First-principles data

crystal  space group  system  experimental value  theory  remark  result
LuScAl2O6  Ibca  -  -  HSE06  -  calculated smallest direct gap 6.16 eV
Be2GeS4  I-42m  temperature: 300  -  r2SCAN+rVV10  -  κ<sub>L</sub> along the highest-κ direction at room temperature (r2SCAN, BTE) 29.64 W/m·K; Tr(κ<sub>L</sub>)/3 of the isotopically pure material at room temperature (BTE, r2SCAN functional) 26.49 W/m·K; r2SCAN BTE 4ph share of heat-carrying phonon scattering at room temperature 3.4 %; Λ<sub>50</sub> at room temperature (phonon BTE, r2SCAN) 135.5 nm; κ<sub>L</sub> along a at room temperature (BTE, r2SCAN) 22.23 W/m·K; b-axis lattice thermal conductivity at room temperature from the Boltzmann transport equation with r2SCAN 22.23 W/m·K
Be<sub>2</sub>Al<sub>2</sub>O<sub>5</sub>  Pna2<sub>1</sub>, orthorhombic  -  -  DD-r2SCANH  -  calculated bandgap energy 9.08 eV
SrThP2  R-3m  -  -  DD-RSH-CAM with spin-orbit coupling  -  calculated bandgap energy 0.71 eV
RbZnBrCl<sub>2</sub>  Pnma, orthorhombic  gap: G0W0  -  the Bethe-Salpeter equation (on r2SCAN's bands)  -  lowest singlet exciton binding energy from the Bethe–Salpeter equation 0.894 eV; energy of the first bright exciton relative to the lowest singlet exciton 3 meV; energy spacing from the lowest singlet exciton (S<sub>1</sub>) to the first nondark one 3 meV; total oscillator strength of the first bright excitonic transition 0.35 per nm³; lowest bright exciton oscillator strength for optimally polarised light 1.0 per nm³; exciton singlet–triplet splitting 118.9 meV
NaAlSi<sub>6</sub>O(CN<sub>2</sub>)<sub>4</sub>N<sub>6</sub>  P1, triclinic  (001) slab  -  r²SCAN  -  specific surface energy 1.31 J m-2
SnSbTe3  R-3  -  -  HSE06  -  calculated bandgap energy 0.47 eV
Ta<sub>2</sub>Mo<sub>2</sub>O<sub>11</sub>  P-1, triclinic  -  -  HSEsol  -  ΔE<sub>f</sub> -2.42 eV atom⁻¹
Li<sub>2</sub>Lu<sub>2</sub>CO<sub>2</sub>  R-3m, rhombohedral  -  -  r²SCAN  -  optical dielectric constant 8.48; minimum optical phonon frequency at q = 0 103 cm^-1; top of the phonon spectrum at Γ with the LO–TO correction applied 695 cm^-1; frequency of the softest polar mode 130 cm^-1; Δn(0) 4.76
CaSnBi<sub>2</sub>  I-42d, tetragonal  (001) slab  -  r²SCAN  perhaps lowered by a distortion  specific surface energy 0.20 J m-2
Ta6Zn7  R-3m  (02-21) surface  -  r²SCAN  -  specific surface energy 2.43 J m-2
K<sub>2</sub>ZnSnSe<sub>4</sub>  P4/nbm, tetragonal  -  -  r²SCAN  -  density 4.36 g/cm3; formation energy with respect to competing phases 0 meV atom⁻¹; cohesive energy 3.07 eV atom⁻¹
Y<sub>2</sub>Cu<sub>3</sub>Zn<sub>8</sub>Al<sub>6</sub>  R-3m, rhombohedral  -  -  GGA-PBEsol  -  ΔE<sub>f</sub> -0.30 eV atom⁻¹
KAlSn<sub>5</sub>  P1, triclinic  -  -  HSE06  -  calculated bandgap energy 0.85 eV
Cu<sub>2</sub>CdGeSe<sub>2</sub>S<sub>2</sub>  C2, monoclinic  temperature: 300  -  Boltzmann equation in the hybrid HSE06  -  mean phonon thermal conductivity at room temperature from Boltzmann transport with the HSE06 hybrid functional 3.92 W/m·K; lattice thermal conductivity along the least conductive direction at room temperature (BTE, HSE06) 3.67 W/m·K; κ<sub>L</sub>,max/κ<sub>L</sub>,min at room temperature (HSE06, BTE) 1.11; HSE06-BTE average phonon linewidth normalized by frequency at room temperature 3.26 %; off-diagonal share of the lattice thermal conductivity at room temperature in an HSE06 BTE calculation 2.48 %
zinc tin phosphide (ZnSnP<sub>2</sub>)  P-4m2, tetragonal  -  -  r²SCAN  -  total magnetic moment per atom 0.00 μ_B/atom
Sb<sub>4</sub>TeS<sub>5</sub>  Pmn2<sub>1</sub>, orthorhombic  (011) slab  -  r2SCAN+D4  -  specific surface energy 0.22 J m-2
ZnS  P42/mnm  -  ZnS (phase not stated): Young's modulus = 75 GPa (polycrystal, CVD); ZnS (β, F-43m): shear modulus = 31.2 GPa  r²SCAN  -  modulus of rigidity 22 GPa; Young's modulus (Y) 61 GPa
ZnBeTe<sub>2</sub>  P-4m2, tetragonal  temperature: 300  -  HSE06  -  κ<sub>L</sub>,c (300 K, BTE, HSE06) 8.13 W/m·K; HSE06 gain in phonon thermal conductivity at room temperature on removing isotope scattering 12.4 %
LaAg<sub>2</sub>O<sub>4</sub>  C2/c, monoclinic  -  -  r²SCAN  -  total magnetic moment per atom 0.00 μ_B/atom
MgAgSn  F-43m, cubic  -  -  r²SCAN  -  bulk modulus K 65 GPa
Sc4SbI5  C2/m  -  -  GGA-PBEsol  -  calculated bandgap energy 0.00 eV
LuZn<sub>3</sub>Hf<sub>3</sub>F<sub>21</sub>  Cmc2<sub>1</sub>, orthorhombic  -  -  PBE0, of the electrons alone, at long wavelengths  -  optical birefringence 0.002; refr. index 1.407
MnGeO<sub>4</sub>  Pmc2<sub>1</sub>, orthorhombic  -  -  r2SCAN+U  the magnetic order is undecided  site magnetic moment (max.) 2.64 μ_B; net magnetization 0.58 T; E(lowest non-FM order) − E(FM) 0.2 meV per magnetic atom
ZnSb2O4  P42/mbc  -  -  HSE06  -  total magnetic moment per atom 0.00 μ_B/atom
GaSO3Cl2F  Cm, no. 8  -  -  r2SCAN+rVV10  -  ΔE<sub>f</sub> -1.52 eV atom⁻¹
ScHf<sub>3</sub>Be<sub>4</sub>Ge<sub>4</sub>  P-6m2, hexagonal  -  -  GGA-PBEsol  -  total magnetic moment per atom 0.00 μ_B/atom
Sn3GeSe8  P-3m1  -  -  r2SCAN+rVV10  -  bulk modulus K 34 GPa
CsCl-type YCu  -  -  -  r2SCAN+rVV10  -  middle principal plasma frequency normalised by the highest 1; solar-weighted absorptance of a planar surface 38 %; visible light transmission (VLT) at 10 nm film thickness 52 %
calcium gallate (CaGa<sub>2</sub>O<sub>4</sub>)  Pna2<sub>1</sub>, orthorhombic  -  -  HSE06  -  calculated smallest direct gap 4.87 eV; calculated band gap in the presence of spin-orbit coupling 4.86 eV
GaAl2BO6  Pna21  -  -  r²SCAN  -  density 4.47 g/cm3; formation energy with respect to competing phases 30 meV atom⁻¹; cohesive energy 6.13 eV atom⁻¹
GeSi<sub>4</sub>C<sub>5</sub>  I-4m2, tetragonal  -  -  HSE06  -  V/N 10.6 Å³/atom